First-principles data

monoclinic ordered Hf₀.₇₅Zr₀.₂₅S₁.₇₅Te₀.₂₅ (space group Pm)
functional: LDA
near-Fermi-level density of states (DOS, window half-width ≈ 0.4 eV): 0.144 states/eV per atom